Calculated properties

Within r2SCAN on HSE06 geometries, Si on Hf's site next to W on Hf's site in monoclinic HfO2 in P21/c (charge -1, spin 1/2, about C1 symmetry, nucleus: Hf with 7 O at 2.05 to 2.26 Å, 3.37 Å from the atom with the most spin) (remark: may be spin-contaminated) is found to have an integrated spin magnetization in the atom's Voronoi volume of 0.007 electrons.